Computed values

Task: estimate the r2SCAN+rVV10 result for HfO2 in space group Pca2₁ (No. 29) ((001) film at -3% biaxial strain) (remark: not checked against measurements).
Answer: mean static k value at fixed strain 19.1, ε⊥ (static, normal to the film plane, fixed strain) 20.3, mean high-frequency relative permittivity 4.76, ε11^S (static, a = long axis) 17.0, ε22^S (static) 19.9 and polar-axis (c) static dielectric constant, strain-clamped 20.3

Q: What does r2SCAN+rVV10 with PBEsol's Born charges and ε∞ give for a TiO2/ZrO2 superlattice (rutile phase, (110) stacking) (2 and 1 cation planes in turn, stress-free, space group P-1, the ideal rutile cell's axes a ≤ b, single domain at 0 K and fixed strain) (remark: this method missed its lab check; the rutile cell can't hold a distortion that may lower it; undoped rutile TiO2 comes out much too soft)?
A: The average total (electronic + ionic) dielectric constant is 71.3, the zero-frequency relative permittivity along the layer normal is 74.0, the static relative permittivity along the a axis is 49.5, the static κ along the b axis is 54.3 and the total (ionic + electronic) dielectric constant in the c direction is 110.

Q: What does GGA-PBEsol give for t-phase (P42/nmc) Hf0.5Zr0.5O2 with Sc dopants on 6.25% of cation sites and both compensating (1.56%) and uncompensated (1.56%) vacancies on the O sublattice (stress-free, one quasi-random Hf15Zr15Sc2O62 cell) (remark: the same calculation in r2SCAN+rVV10 missed its lab check; the tetragonal cell is distorted, and is tetragonal only on average; linear only in small fields)?
A: The mean static k value at fixed strain is 44.3, the smallest principal component of the clamped static dielectric tensor is 21.2, the intermediate principal value of the clamped static dielectric tensor is 48.2 and the largest eigenvalue of the static dielectric tensor at fixed strain is 63.4.

Task: estimate the r²SCAN result for Pca2₁ HfO2 with 6.25% In on cation sites, compensated by vacancies on 1.56% of O sites ((111) film at +2% biaxial strain, one quasi-random Hf30In2O63 cell) (remark: not checked against measurements).
Answer: mean static k value at fixed strain 24.2, ε⊥ (static, normal to the film plane, fixed strain) 22.0, mean high-frequency relative permittivity 4.66, ε11^S (static, a = long axis) 20.1, ε22^S (static) 26.1 and polar-axis (c) static dielectric constant, strain-clamped 26.4

Task: estimate the r2SCAN+rVV10 result for Si-doped monoclinic Hf0.5Zr0.5O2 (P21/c) with 9.38% of cation sites substituted (stress-free, one quasi-random Zr15Hf14Si3O64 cell) (remark: the monoclinic phase is strongly distorted).
Answer: mean static k value at fixed strain 19.1, smallest principal component of the clamped static dielectric tensor 16.2, intermediate principal value of the clamped static dielectric tensor 19.3 and largest eigenvalue of the static dielectric tensor at fixed strain 21.8

Task: estimate the r2SCAN+rVV10 result for lutetium and tantalum co-doped HfO2, monoclinic P21/c polymorph, 3.12% and 3.12% of cation sites respectively (stress-free, one quasi-random Hf30LuTaO64 cell).
Answer: mean static k value at fixed strain 17.5, smallest principal component of the clamped static dielectric tensor 14.3, intermediate principal value of the clamped static dielectric tensor 18.3 and largest eigenvalue of the static dielectric tensor at fixed strain 20.0

Q: What does LDA give for perovskite SrTiO3 with 1 Mg for Ti and 1 W for Ti in 4 formula units (lowest arrangement found, stress-free, space group P-1, pseudocubic axes a ≤ b ≤ c, single domain at 0 K and fixed strain) (remark: the same calculation in r2SCAN+rVV10 missed its lab check; functionals disagree over twofold along one direction; omits the quantum motion that keeps real SrTiO3 non-polar)?
A: The average total (electronic + ionic) dielectric constant is 98.2, the static relative permittivity along the a axis is 109, the static κ along the b axis is 109 and the total (ionic + electronic) dielectric constant in the c direction is 76.9.

Q: What does GGA-PBEsol give for P21/c HfO2 with 6.25% of the cations replaced by La, charge-balanced by O vacancies at 1.56% site concentration (clamped to the polar phase's (001) plane at +3% biaxial strain, in its own lowest orientation, one quasi-random Hf30La2O63 cell) (remark: not checked against measurements)?
A: The mean static k value at fixed strain is 19.6, the strain-clamped static permittivity along the film normal, with both the long axis and the twofold axis in the plane of the film is 21.7, the mean high-frequency relative permittivity is 4.91, the smallest principal component of the clamped static dielectric tensor is 16.9, the intermediate principal value of the clamped static dielectric tensor is 20.3 and the largest eigenvalue of the static dielectric tensor at fixed strain is 21.8.

Task: estimate the r2SCAN+rVV10 with PBEsol's Born charges and ε∞ result for TiO2:Zn (rutile, 2 Zn_Ti + 2 V_O in 8 f.u.) (lowest arrangement found, stress-free, space group P1, the ideal rutile cell's axes a ≤ b, single domain at 0 K and fixed strain) (remark: this method missed its lab check; the rutile cell is probably only metastable; the cell is polar, so this may be a frozen ferroelectric's response; undoped rutile TiO2 comes out much too soft).
Answer: average total (electronic + ionic) dielectric constant 32.6, static relative permittivity along the a axis 36.5, static κ along the b axis 35.9 and total (ionic + electronic) dielectric constant in the c direction 25.5

Q: What does LDA give for P21/c Hf0.5Zr0.5O2 with 6.25% of the cations replaced by Y, charge-balanced by O vacancies at 1.56% site concentration (clamped to the polar phase's (001) plane at -1% biaxial strain, in its own lowest orientation, one quasi-random Hf15Zr15Y2O63 cell) (remark: not checked against measurements)?
A: The mean static k value at fixed strain is 17.5, the strain-clamped static relative permittivity normal to the film, longest cell axis out of plane and unique twofold axis in plane is 15.1, the mean high-frequency relative permittivity is 5.07, the smallest principal component of the clamped static dielectric tensor is 14.9, the intermediate principal value of the clamped static dielectric tensor is 18.4 and the largest eigenvalue of the static dielectric tensor at fixed strain is 19.3.

Q: What does r2SCAN+rVV10 with PBEsol's Born charges and ε∞ give for Zr-alloyed anatase TiO2 with 1 Zr on the Ti sublattice per 8 formula units ((101) film at 0% biaxial strain, space group P-42m, the ideal anatase cell's axes, single domain at 0 K and fixed strain) (remark: this method missed its lab check)?
A: The average total (electronic + ionic) dielectric constant is 61.3, the static dielectric constant εs normal to the film plane is 71.9, the static relative permittivity along the a axis is 79.0, the static κ along the b axis is 79.1 and the total (ionic + electronic) dielectric constant in the c direction is 25.8.

Q: What does r2SCAN+rVV10 give for P21/c Hf0.5Zr0.5O2 with 6.25% of the cations replaced by Sc, charge-balanced by O vacancies at 1.56% site concentration (clamped to the polar phase's (111) plane at -2% biaxial strain, in its own lowest orientation, one quasi-random Hf15Zr15Sc2O63 cell) (remark: not checked against measurements; the monoclinic phase is strongly distorted)?
A: The mean static k value at fixed strain is 22.0, the strain-clamped static permittivity along the film normal, long axis at ~55° and twofold axis at ~55° to the normal, normal within its acute angle is 21.6, the mean high-frequency relative permittivity is 4.71, the smallest principal component of the clamped static dielectric tensor is 16.8, the intermediate principal value of the clamped static dielectric tensor is 21.6 and the largest eigenvalue of the static dielectric tensor at fixed strain is 27.6.

Q: What does GGA-PBEsol give for polar orthorhombic (Pca21) Hf0.5Zr0.5O2 with Ga on 6.25% of the cation sites, Sc on 6.25% of the cation sites and compensating vacancies on 3.12% of the O sites (stress-free, one quasi-random Hf14Zr14Ga2Sc2O62 cell) (remark: a more distorted form of the stress-free polar phase is lower)?
A: The mean static k value at fixed strain is 25.5, the ε11^S (static, a = long axis) is 21.2, the ε22^S (static) is 25.5 and the polar-axis (c) static dielectric constant, strain-clamped is 29.8.

Q: What does HSE give for Pca2₁ HfO2 with 9.38% Mg on cation sites, compensated by vacancies on 4.69% of O sites (stress-free, one quasi-random Hf29Mg3O61 cell)?
A: The mean static k value at fixed strain is 21.7, the ε11^S (static, a = long axis) is 18.3, the ε22^S (static) is 22.1 and the polar-axis (c) static dielectric constant, strain-clamped is 24.8.

Task: estimate the GGA-PBEsol result for germanium-alloyed rutile TiO2 containing 1 Ge in place of Ti per 8 formula units ((101) film clamped to the lattice of SnO2, space group P1, the ideal rutile cell's axes, single domain at 0 K and fixed strain) (remark: the same calculation in r2SCAN+rVV10 missed its lab check; the cell is polar, so this may be a frozen ferroelectric's response; undoped rutile TiO2 comes out much too soft).
Answer: average total (electronic + ionic) dielectric constant 56.0, static dielectric constant εs normal to the film plane 67.2, static relative permittivity along the a axis 47.5, static κ along the b axis 47.7 and total (ionic + electronic) dielectric constant in the c direction 72.8

Task: estimate the GGA-PBEsol result for rutile TiO2 with 1 Y for Ti and 1 interstitial H in 8 formula units (lowest arrangement found, stress-free, space group P1, the ideal rutile cell's axes a ≤ b, single domain at 0 K and fixed strain) (remark: the same calculation in r2SCAN+rVV10 missed its lab check; the cell is polar, so this may be a frozen ferroelectric's response; undoped rutile TiO2 comes out much too soft).
Answer: average total (electronic + ionic) dielectric constant 68.3, static relative permittivity along the a axis 60.7, static κ along the b axis 67.5 and total (ionic + electronic) dielectric constant in the c direction 76.7

Q: What does HSE give for ZrO2 in the monoclinic P21/c phase with cation-site fractions of 12.5% La and 6.25% Ti and a compensating O-site vacancy fraction of 3.12% (stress-free, one quasi-random Zr26La4Ti2O62 cell)?
A: The mean static k value at fixed strain is 22.8, the smallest principal component of the clamped static dielectric tensor is 18.9, the intermediate principal value of the clamped static dielectric tensor is 24.1 and the largest eigenvalue of the static dielectric tensor at fixed strain is 25.4.

Q: What does GGA-PBEsol give for the 4-formula-unit SrTiO3 perovskite supercell with 1 Zn substituted for Sr (stress-free, space group Pm, pseudocubic axes a ≤ b ≤ c, single domain at 0 K and fixed strain) (remark: the same calculation in r2SCAN+rVV10 missed its lab check; the cell is polar, so this may be a frozen ferroelectric's response; omits the quantum motion that keeps real SrTiO3 non-polar)?
A: The average total (electronic + ionic) dielectric constant is 64.4, the static relative permittivity along the a axis is 66.5, the static κ along the b axis is 103 and the total (ionic + electronic) dielectric constant in the c direction is 23.7.

Q: What does HSE give for polar orthorhombic Hf0.5Zr0.5O2 (space group 29) with a cation-site Ce fraction of 18.8% (stress-free, one quasi-random Hf13Zr13Ce6O64 cell)?
A: The mean static k value at fixed strain is 27.2, the ε11^S (static, a = long axis) is 22.4, the ε22^S (static) is 27.8 and the polar-axis (c) static dielectric constant, strain-clamped is 31.5.

Task: estimate the LDA result for Al/Cl co-substituted anatase TiO2 with 1 Al on the Ti sublattice and 1 Cl on the O sublattice per 16 f.u. (lowest arrangement found, stress-free, space group P1, the ideal anatase cell's axes a ≤ b, single domain at 0 K and fixed strain) (remark: the same calculation in r2SCAN+rVV10 missed its lab check; the cell is polar, so this may be a frozen ferroelectric's response).
Answer: average total (electronic + ionic) dielectric constant 47.8, static relative permittivity along the a axis 44.5, static κ along the b axis 72.7 and total (ionic + electronic) dielectric constant in the c direction 26.1

Q: What does r2SCAN+rVV10 give for t-phase HfO2 (space group P42/nmc) with 18.8 cation% Sn (stress-free, one quasi-random Hf26Sn6O64 cell) (remark: this method missed its lab check; the tetragonal cell is distorted, and is tetragonal only on average)?
A: The mean static k value at fixed strain is 53.4, the smallest principal component of the clamped static dielectric tensor is 16.3, the intermediate principal value of the clamped static dielectric tensor is 50.3 and the largest eigenvalue of the static dielectric tensor at fixed strain is 93.6.

Task: estimate the HSE result for Al,Sc-codoped t-ZrO2 (P42/nmc) with 6.25% Al and 6.25% Sc on the cation sublattice and 3.12% of O sites vacant for charge compensation (stress-free, one quasi-random Zr28Al2Sc2O62 cell) (remark: the same calculation in r2SCAN+rVV10 missed its lab check; the tetragonal cell is distorted, and is tetragonal only on average).
Answer: mean static k value at fixed strain 33.6, smallest principal component of the clamped static dielectric tensor 24.2, intermediate principal value of the clamped static dielectric tensor 33.5 and largest eigenvalue of the static dielectric tensor at fixed strain 42.9

Q: What does LDA give for CaHfO3 (perovskite) ((111) film at 0% biaxial strain, space group P21/c, pseudocubic axes a ≤ b ≤ c, single domain at 0 K and fixed strain) (remark: not checked against measurements)?
A: The average total (electronic + ionic) dielectric constant is 30.6, the static dielectric constant εs normal to the film plane is 30.4, the static relative permittivity along the a axis is 41.0, the static κ along the b axis is 25.5 and the total (ionic + electronic) dielectric constant in the c direction is 25.5.

Task: estimate the r²SCAN result for In-doped tetragonal (P42/nmc) ZrO2 with In on 6.25% of cation sites and compensating vacancies on 1.56% of O sites (clamped to the polar phase's (111) plane at -2% biaxial strain, in its own lowest orientation, one quasi-random Zr30In2O63 cell) (remark: the same calculation in r2SCAN+rVV10 missed its lab check; the tetragonal cell is distorted, and is tetragonal only on average; linear only in small fields).
Answer: mean static k value at fixed strain 37.3, out-of-plane static permittivity at fixed strain, fourfold axis about 55° from the film normal 42.6, smallest principal component of the clamped static dielectric tensor 18.9, intermediate principal value of the clamped static dielectric tensor 40.2 and largest eigenvalue of the static dielectric tensor at fixed strain 52.8

Q: What does LDA give for a Ruddlesden-Popper Sr2TiO4 supercell (4 f.u.) containing 1 La on the Sr sublattice and 1 Sc on the Ti sublattice (lowest arrangement found, stress-free, space group P1, the ideal Ruddlesden-Popper cell's axes a ≤ b, single domain at 0 K and fixed strain) (remark: the same calculation in r2SCAN+rVV10 missed its lab check; the cell is polar, so this may be a frozen ferroelectric's response)?
A: The average total (electronic + ionic) dielectric constant is 47.3, the static relative permittivity along the a axis is 58.4, the static κ along the b axis is 63.3 and the total (ionic + electronic) dielectric constant in the c direction is 20.2.

Q: What does GGA-PBEsol give for Sc-doped tetragonal (P42/nmc) HfO2 with Sc on 18.8% of cation sites and compensating vacancies on 4.69% of O sites (stress-free, one quasi-random Hf26Sc6O61 cell) (remark: the same calculation in r2SCAN+rVV10 missed its lab check; the tetragonal cell is distorted, and is tetragonal only on average; nearer to cubic than to tetragonal)?
A: The mean static k value at fixed strain is 25.2, the smallest principal component of the clamped static dielectric tensor is 23.4, the intermediate principal value of the clamped static dielectric tensor is 24.9 and the largest eigenvalue of the static dielectric tensor at fixed strain is 27.3.

Q: What does LDA give for La-doped tetragonal (P42/nmc) ZrO2 with La on 6.25% of cation sites and compensating vacancies on 1.56% of O sites (clamped to the polar phase's (111) plane at +3% biaxial strain, in its own lowest orientation, one quasi-random Zr30La2O63 cell) (remark: the same calculation in r2SCAN+rVV10 missed its lab check; the tetragonal cell is distorted, and is tetragonal only on average; linear only in small fields)?
A: The mean static k value at fixed strain is 40.0, the out-of-plane static permittivity at fixed strain, fourfold axis about 55° from the film normal is 24.0, the smallest principal component of the clamped static dielectric tensor is 21.5, the intermediate principal value of the clamped static dielectric tensor is 29.5 and the largest eigenvalue of the static dielectric tensor at fixed strain is 69.1.

Q: What does HSE give for tetragonal (P42/nmc) ZrO2 with S on 3.12% of the anion sites (stress-free, Zr32O62S2 cell) (remark: the same calculation in r2SCAN+rVV10 missed its lab check; the tetragonal cell is distorted, and is tetragonal only on average; functionals disagree widely)?
A: The mean static k value at fixed strain is 32.7, the smallest principal component of the clamped static dielectric tensor is 20.2, the intermediate principal value of the clamped static dielectric tensor is 37.5 and the largest eigenvalue of the static dielectric tensor at fixed strain is 40.4.

Q: What does GGA-PBEsol give for BaZrO3 (perovskite) ((111) film at -2% biaxial strain, space group P-1, pseudocubic axes a ≤ b ≤ c, single domain at 0 K and fixed strain) (remark: not checked against measurements)?
A: The average total (electronic + ionic) dielectric constant is 44.9, the static dielectric constant εs normal to the film plane is 48.1, the static relative permittivity along the a axis is 45.8, the static κ along the b axis is 45.2 and the total (ionic + electronic) dielectric constant in the c direction is 43.8.

Q: What does r²SCAN give for t-phase Hf0.5Zr0.5O2 (space group P42/nmc) with 6.25 cation% Ge (clamped to the polar phase's (111) plane at -2% biaxial strain, in its own lowest orientation, one quasi-random Hf15Zr15Ge2O64 cell) (remark: the same calculation in r2SCAN+rVV10 missed its lab check; the tetragonal cell is distorted, and is tetragonal only on average)?
A: The mean static k value at fixed strain is 32.5, the out-of-plane static permittivity at fixed strain, fourfold axis about 55° from the film normal is 34.9, the smallest principal component of the clamped static dielectric tensor is 18.6, the intermediate principal value of the clamped static dielectric tensor is 35.5 and the largest eigenvalue of the static dielectric tensor at fixed strain is 43.4.

Q: What does r²SCAN give for Sc-doped tetragonal (P42/nmc) ZrO2 with Sc on 6.25% of cation sites and compensating vacancies on 1.56% of O sites (clamped to the polar phase's (001) plane at 0% biaxial strain, in its own lowest orientation, one quasi-random Zr30Sc2O63 cell) (remark: the same calculation in r2SCAN+rVV10 missed its lab check)?
A: The mean static k value at fixed strain is 57.4, the strain-clamped static relative permittivity normal to the film, fourfold axis perpendicular to the film normal is 74.9, the smallest principal component of the clamped static dielectric tensor is 18.9, the intermediate principal value of the clamped static dielectric tensor is 69.7 and the largest eigenvalue of the static dielectric tensor at fixed strain is 83.6.

Q: What does HSE give for Pca2₁ ZrO2 with 6.25% Co on cation sites, compensated by vacancies on 3.12% of O sites (stress-free, one quasi-random Zr30Co2O62 cell)?
A: The mean static k value at fixed strain is 24.5, the ε11^S (static, a = long axis) is 20.6, the ε22^S (static) is 25.5 and the polar-axis (c) static dielectric constant, strain-clamped is 27.3.